Simulation summary

rs-Ga0.75Sc0.25N with 8.33 cation% In, stress-free, one quasi-random Ga32Sc12In4N48 cell
functional: r2SCAN meta-GGA
remark: the same calculation in r2SCAN+rVV10 missed its lab check
energy relative to the wurtzite phase: 509.0 meV per formula unit

rs-GaN with 16.7 cation% Dy, stress-free, one quasi-random Ga40Dy8N48 cell
functional: DFT (PBEsol)
remark: the same calculation in r2SCAN+rVV10 missed its lab check
energy relative to the wurtzite phase: 593.3 meV per formula unit